Computed values

- ordered NiSi₀.₂₅Ge₀.₇₅ (Pm), (010) biaxial strain, ε = +2.4%: GGA-PBE distance from silicon to the furthest atom in its first coordination sphere 2.473 Å, out-of-plane strain ε⊥ for the (010) orientation -3.720 %
- ordered Ni₂Ge₀.₅Si₀.₅ (Pmc2₁), (100) biaxial strain, ε = -1.6%: GGA-PBEsol distance from silicon to the furthest atom in its first coordination sphere 2.646 Å, out-of-plane strain ε⊥ for the (100) orientation 1.547 %